Computed values

Crystal & Symmetry & Method & Computed least direct gap by G0W0 with spin-orbit coupling [eV] & Computed excess of the least direct gap over the band gap by G0W0 with spin-orbit coupling [eV] \\
\hline
Tl$_{3}$InSn$_{3}$O$_{12}$ & P$\bar{1}$ & G0W0 from r²SCAN (with r²SCAN's spin-orbit coupling added) & 1.57 & 0.00 \\
Ba$_{6}$Pb$_{2}$Ti$_{3}$SnO$_{18}$ & Cm & G0W0 from r²SCAN (with r²SCAN's spin-orbit coupling added) & 2.05 & 0.00 \\
Cd₂RuCl₆ & C2/m & G0W0 from r²SCAN (with r²SCAN's spin-orbit coupling added) & 3.34 & 0.11 \\
CsAsF$_{6}$ & R$\bar{3}$ & G0W0 from r²SCAN (with r²SCAN's spin-orbit coupling added) & 11.28 & 0.03 \\
defect chalcopyrite ZnIn$_{2}$Se$_{4}$ & - & G0W0 from r²SCAN (with r²SCAN's spin-orbit coupling added) & 2.09 & 0.00 \\
BaY2Hf4Se12 & C2/m & G0W0 from r²SCAN (with r²SCAN's spin-orbit coupling added) & 2.86 & 0.71 \\
RuTeSe & P2$_{1}$3 & G0W0 from r²SCAN (with r²SCAN's spin-orbit coupling added) & 0.68 & 0.17 \\
Tl2Mg12Cd4InAlSe18 & Pm & G0W0 from r²SCAN (with r²SCAN's spin-orbit coupling added) & 2.58 & 0.12 \\
beta-SiC & - & G0W0 from r²SCAN & 6.02 & 3.45 \\
GeAs$_{2}$O$_{7}$ & P2$_{1}$ & G0W0 from r²SCAN (with r²SCAN's spin-orbit coupling added) & 5.94 & 0.00 \\
MgZn$_{2}$S$_{3}$ & Cmc2$_{1}$ & G0W0 from r²SCAN (with r²SCAN's spin-orbit coupling added) & 4.32 & 0.00 \\
LaB3O6 & C2/c & G0W0 from r²SCAN (with r²SCAN's spin-orbit coupling added) & 8.84 & 0.05 \\
BiAlB2O6 & C2/c & G0W0 from r²SCAN (with r²SCAN's spin-orbit coupling added) & 5.10 & 0.14 \\
HgCd$_{3}$Te$_{4}$ & P$\bar{4}$3m & G0W0 from r²SCAN (with r²SCAN's spin-orbit coupling added) & 0.97 & 0.00 \\
Sr$_{2}$Bi$_{2}$O$_{7}$ & Imma & G0W0 from r²SCAN (with r²SCAN's spin-orbit coupling added) & 2.12 & 0.16 \\
Sb(N$_{3}$)$_{3}$ & P$\bar{1}$ & G0W0 from r²SCAN (with r²SCAN's spin-orbit coupling added) & 4.32 & 0.04 \\
Mg$_{9}$Zn$_{2}$As$_{4}$Te$_{5}$ & I$\bar{4}$m2 & G0W0 from r²SCAN (with r²SCAN's spin-orbit coupling added) & 1.85 & 0.00 \\
Sr$_{4}$Bi$_{2}$O & I4/mmm & G0W0 from r²SCAN (with r²SCAN's spin-orbit coupling added) & 1.52 & 0.10 \\
MgCdTe$_{2}$ & I$\bar{4}$2d & G0W0 from r²SCAN (with r²SCAN's spin-orbit coupling added) & 2.69 & 0.00 \\
LaCdAsTe & P$\bar{3}$m1 & G0W0 from r²SCAN (with r²SCAN's spin-orbit coupling added) & 0.68 & 0.02 \\
Be$_{4}$GeSi$_{3}$N$_{8}$ & P1 & G0W0 from r²SCAN (with r²SCAN's spin-orbit coupling added) & 7.43 & 0.24 \\
r-BN & - & G0W0 from r²SCAN & 6.99 & 0.57 \\
BiAsO3 & P21/c & G0W0 from r²SCAN (with r²SCAN's spin-orbit coupling added) & 3.91 & 0.05 \\
CsTl(SeH)$_{2}$ & I4/m & G0W0 from r²SCAN (with r²SCAN's spin-orbit coupling added) & 3.08 & 0.00 \\
Na$_{2}$W$_{2}$O$_{7}$ & Cmce & G0W0 from r²SCAN (with r²SCAN's spin-orbit coupling added) & 6.19 & 0.00 \\
Tl$_{3}$AsSe$_{3}$ & R3m & G0W0 from r²SCAN (with r²SCAN's spin-orbit coupling added) & 1.39 & 0.12 \\
TaBO4 & I41/amd & G0W0 from r²SCAN (with r²SCAN's spin-orbit coupling added) & 5.67 & 0.04 \\
Ta3Ni5Sb5 & C2 & G0W0 from r²SCAN (with r²SCAN's spin-orbit coupling added) & 0.85 & 0.12 \\
As$_{7}$Cl$_{3}$ & P$\bar{3}$ & G0W0 from r²SCAN (with r²SCAN's spin-orbit coupling added) & 1.89 & 0.43 \\
TlGa$_{2}$N$_{3}$ & Cmc2$_{1}$ & G0W0 from r²SCAN (with r²SCAN's spin-orbit coupling added) & 1.28 & 0.00 \\
Ca3Ga3Ge2SbO14 & P321 & G0W0 from r²SCAN (with r²SCAN's spin-orbit coupling added) & 6.00 & 0.10 \\
CsTaF$_{6}$ & R$\bar{3}$ & G0W0 from r²SCAN (with r²SCAN's spin-orbit coupling added) & 11.12 & 0.02 \\